Sc2Se2Te (Immm) (-1% biaxial strain in the (001) plane) was studied in HSE06, where its longest distance from Te to its first shell of neighbours equals 2.897 Å and its strain normal to the (001) plane equals 0.788 %.
Within r²SCAN, PtCuPTe2 (Cmc2_1) (-1% biaxial strain in the (100) plane) is found to have a longest distance from Te to its first shell of neighbours of 2.723 Å and a strain normal to the (100) plane of 0.882 %.
C6H14P4O4Te2 (P-1) was studied in rVV10, where its longest distance from Te to its first shell of neighbours equals 2.050 Å.
Within r²SCAN+D3(BJ), Zr2TaS5Te (Cm) (-0.5% biaxial strain in the (001) plane) is found to have a longest distance from Te to its first shell of neighbours of 2.894 Å and a strain normal to the (001) plane of 0.287 %.